zinc-blende gallium antimonide, Sb-on-Ga antisite; HSE06; (2+/+) CTL above the VBM: 0.37 eV; (2+/+) CTL below the CBM: 0.50 eV; (+/0) CTL above the VBM: 0.84 eV; (+/0) CTL below the CBM: 0.03 eV
Ni-Cu compound Ni3Cu2 (R-3m); r2SCAN + SOC; MCA constant: -0.68 MJ/m³; magnetic anisotropy energy (MAE): -0.077 meV per magnetic atom
Pd-Au compound Pd4Au (Immm), 197Au Mössbauer spectrum; r2SCAN; electric quadrupole splitting at the gold nucleus: -0.13 mm/s; electric field gradient (EFG) Vzz at gold nuclei: -1.16 ×10²¹ V/m²; ηQ(Au): 0.66
Ba-Au-Bi compound Ba2AuBi2 (C2/m), 197Au Mössbauer spectrum; r2SCAN+rVV10; electric quadrupole splitting at the gold nucleus: 3.68 mm/s; electric field gradient (EFG) Vzz at gold nuclei: 33.8 ×10²¹ V/m²; ηQ(Au): 0.40
LuTe3 (Cmcm); r2SCAN+rVV10; daylight transmission at 10 nm thickness: 57 %
Ba-Pt compound Ba2Pt (P-3m1); r2SCAN+rVV10; electric field gradient (EFG) Vzz at barium nuclei: -0.06 ×10²¹ V/m²; size of the Ba NMR quadrupolar coupling CQ: 0.327 MHz; highest-frequency Ba NQR line: 0.163 MHz; electric field gradient (EFG) Vzz at platinum nuclei: -1.67 ×10²¹ V/m²; ηQ(Pt): 0.00
Ba-Pt-Cu compound BaPtCu2 (R3m); r2SCAN; electric field gradient (EFG) Vzz at platinum nuclei: 31.3 ×10²¹ V/m²; ηQ(Pt): 0.00
Ta2Co3Ru (P63/mmc); r2SCAN + SOC; Ta orbital magnetic moment (spin quantization axis along [120]): -0.005 Bohr magnetons; mL(Ta) with spins along the a direction: -0.006 Bohr magnetons; mL(Co) with spins along the a direction: 0.118 Bohr magnetons
copper titanium sulfide (Cu2TiS3) (C2/m), mobile holes (h⁺); r2SCAN + SOC (remark: The undoped crystal's own electrons and holes change the coefficient by 10 μV/K or more up to 10¹⁹ per cm³ at 600 K and up to 10²⁰ at 900 K, and the second set's often at heavier doping and lower temperature too. Those values hang on the gap, and on giving electrons and holes the same relaxation time. r2SCAN usually makes a gap too narrow); S at carrier concentration 1e+18 cm⁻³ and T = 900 K: 25 μV/K
BiNp2N2 (I4/mmm); r2SCAN; V/N: 20.6 Å³/atom
TlCuBr5 (C2/c); r2SCAN+rVV10 shifted to the HSE06 gap; index of refraction n for 589 nm light: 2.29
C7H9AuCl2N (C2/m); r2SCAN+rVV10; ηQ(N): 0.68
monoclinic Nb2Se3(10-1)/cubic PbTe(100); r2SCAN+rVV10 with HSE06 band edges (remark: this method failed a lab check: a barrier's change between two metals on one substrate); φBn: 0.02 eV; φBp: 0.18 eV
Ge3Te2Se (P3m1), conduction electrons; r2SCAN + SOC (remark: The undoped crystal's own electrons and holes change the coefficient by 10 μV/K or more up to 10¹⁸ per cm³ at 600 K and up to 10¹⁹ at 900 K, and the second set's often at heavier doping and lower temperature too. Those values hang on the gap, and on giving electrons and holes the same relaxation time. r2SCAN usually makes a gap too narrow. HSE06 gives these bands a gap of 0.57 eV); maximum power factor per unit relaxation time (PF/τ) at 900 K: 260 ×10¹⁰ W/(m K² s)
Fe-Ir-Ga compound Fe2IrGa (P4/mmm), 193Ir Mössbauer spectrum; r2SCAN; electric quadrupole splitting at the iridium nucleus: -3.86 mm/s; electric field gradient (EFG) Vzz at iridium nuclei: -25.1 ×10²¹ V/m²; ηQ(Ir): 0.00
yttrium iridium germanide (Y3Ir2Ge4) (C2/m), 193Ir Mössbauer spectrum; r2SCAN; electric quadrupole splitting at the iridium nucleus: 3.56 mm/s; electric field gradient (EFG) Vzz at iridium nuclei: 22.3 ×10²¹ V/m²; ηQ(Ir): 0.46